Simulation summary

formula	space group	case	functional	remark	average spacing between adjacent layers [angstrom]
HfTiS2Se2	Pm	-	PBE+D3(BJ)	-	5.837
Fe2VSe4	#12	-	rev-vdW-DF2	-	6.177
ScBiSb2Te6	Pm	-	PBE+D3(BJ)	-	10.02
PdTiMoSe6	#8	-	PBE+D3(BJ)	-	5.946
ZrSnS4	#12	-	PBE+D3(BJ)	-	5.748
In3Te4	#166	2D sheet, number of layers: 2	PBE+D3(BJ)	doubtful	13.27
ordered In0.25Ga0.75Se	#8	-	PBE+D3(BJ)	-	8.053
WReS3Te	#11	-	r2SCAN+rVV10	-	6.593
BiSbSeTe2	#12	-	PBE+D3(BJ)	-	9.836
NbSnS4	P2/m	-	PBE+D3(BJ)	-	5.593
ordered InSe0.75S0.25	#8	-	r2SCAN+D3(BJ)	-	8.376
ordered MoS0.25Te1.75	#6	-	PBE+D3(BJ)	-	13.16
ordered W0.25Mo0.75Se0.25Te1.75	#6	-	PBE+D3(BJ)	-	13.25
NbOBrI	#5	-	PBE+D3(BJ)	-	7.181
ordered WSe0.5Te1.5	#12	-	rev-vdW-DF2	-	6.989
Hf2PS2Cl	#6	-	PBE+D3(BJ)	-	5.742
NbWSe4	#12	-	PBE+D3(BJ)	-	6.290